a single Ru adatom on W(110), with half a layer of O in threefold hollows (2×1)
functional: r2SCAN+rVV10
remark: the adatom is metastable, as it's lower once it enters or rearranges the surface
nearest W neighbor distance at the minimum-energy binding site: 2.29 Å
height above the topmost atom of the clean surface at the most stable adsorption site: 0.60 Å
Bader charge at the preferred adsorption site: -0.36 e
adatom spin moment magnitude (Hirshfeld) at the preferred adsorption site: 0.00 μB